[PET-OMat corrected by r2SCAN, by classical dynamics] Nb₂AgSe₄ in No. 64, element: Ag, temperature: 600, vacancies: 0: log tracer diffusion coefficient of Ag (or its upper limit) at 600 K in the perfect crystal = -4.63 log₁₀ of cm²/s, activation energy of Ag's diffusion in the perfect crystal, in dynamics under a potential corrected by DFT = 0.16 eV
[PET-MAD corrected by r2SCAN, by classical dynamics] Ag3PO4 in P-43n, element: Ag, temperature: 600, vacancies: 0 (remark: an upper limit): log tracer diffusion coefficient of Ag (or its upper limit) at 600 K in the perfect crystal = -8.13 log₁₀ of cm²/s, log10 of Ag's ionic conductivity (or its upper limit) at 600 K in the perfect crystal, in dynamics under a potential corrected by DFT = -2.77 S/cm
[PET-MAD corrected by r2SCAN+rVV10, by classical dynamics] Ag₇Te₄ in No. 1, element: Ag, temperature: 600, vacancies: 0: log tracer diffusion coefficient of Ag (or its upper limit) at 600 K in the perfect crystal = -4.84 log₁₀ of cm²/s, activation energy of Ag's diffusion in the perfect crystal, in dynamics under a potential corrected by DFT = 0.17 eV
[PET-MAD corrected by r2SCAN, by classical dynamics] AgAsO3 in Pnn2, element: Ag, temperature: 600, vacancies: 0 (remark: from simulated cells that differ widely): log tracer diffusion coefficient of Ag (or its upper limit) at 600 K in the perfect crystal = -6.92 log₁₀ of cm²/s, log10 of Ag's ionic conductivity (or its upper limit) at 600 K in the perfect crystal, in dynamics under a potential corrected by DFT = -1.81 S/cm, activation energy of Ag's diffusion in the perfect crystal, in dynamics under a potential corrected by DFT = 0.54 eV
[PET-MAD corrected by r2SCAN, by classical dynamics] silver metaantimonate in No. 34, element: Ag, temperature: 600, vacancies: 0: log tracer diffusion coefficient of Ag (or its upper limit) at 600 K in the perfect crystal = -5.06 log₁₀ of cm²/s, log10 of Ag's ionic conductivity (or its upper limit) at 600 K in the perfect crystal, in dynamics under a potential corrected by DFT = -0.10 S/cm, activation energy of Ag's diffusion in the perfect crystal, in dynamics under a potential corrected by DFT = 0.11 eV
[PET-MAD corrected by r2SCAN, by classical dynamics] Ag₇GeS₆ in No. 198, element: Ag, temperature: 600, vacancies: 0: log tracer diffusion coefficient of Ag (or its upper limit) at 600 K in the perfect crystal = -4.87 log₁₀ of cm²/s, activation energy of Ag's diffusion in the perfect crystal, in dynamics under a potential corrected by DFT = 0.14 eV
[PET-MAD corrected by r2SCAN+rVV10, by classical dynamics] ScAgTe₂ in No. 156, element: Ag, temperature: 600, vacancies: 0: log tracer diffusion coefficient of Ag (or its upper limit) at 600 K in the perfect crystal = -5.95 log₁₀ of cm²/s, log10 of Ag's ionic conductivity (or its upper limit) at 600 K in the perfect crystal, in dynamics under a potential corrected by DFT = -1.33 S/cm, activation energy of Ag's diffusion in the perfect crystal, in dynamics under a potential corrected by DFT = 0.43 eV
[PET-OMat corrected by r2SCAN, by classical dynamics] Ti₃AgSe₆ in No. 162, element: Ag, temperature: 600, vacancies: 0: log tracer diffusion coefficient of Ag (or its upper limit) at 600 K in the perfect crystal = -5.99 log₁₀ of cm²/s, activation energy of Ag's diffusion in the perfect crystal, in dynamics under a potential corrected by DFT = 0.51 eV
[PET-MAD corrected by r2SCAN, by classical dynamics] disilver sulfide in No. 63, element: Ag, temperature: 600, vacancies: 0: log tracer diffusion coefficient of Ag (or its upper limit) at 600 K in the perfect crystal = -4.76 log₁₀ of cm²/s, log10 of Ag's ionic conductivity (or its upper limit) at 600 K in the perfect crystal, in dynamics under a potential corrected by DFT = 0.49 S/cm